compound; space group; functional; remark; conduction-band effective mass [m₀]
CsKIn2O2; Cm; r2SCAN+D3(BJ); -; 0.51
VBiO5; C2/c; HISS; -; 1.01
Sn5S2Se2Te; R3m; r2SCAN meta-GGA; doubtful: the gap is so narrow that the bands may be inverted; 0.15
Ga6AlN7; I-4m2; DFT (PBEsol); -; 0.18
K2AcLaTe4; P2/m; SOGGA; doubtful; 0.49
RbCa2Cl5; Immm; r2SCAN meta-GGA; -; 0.94
ordered Sr0.75Ca0.25Cl2; Pm-3m; DFT (PBEsol); -; 0.56
Rb3Ag3Sb2; R-3m; r2SCAN meta-GGA; -; 0.34
Hf2N2Se; Immm; mTASK; doubtful; 0.44
LiFeCl4; I-4; r2SCAN meta-GGA; -; 6.23
PbB2SnO6; R-3; DFT (PBEsol); -; 0.50
YSc2Ga2N5; I4/mmm; SOGGA11; -; 0.31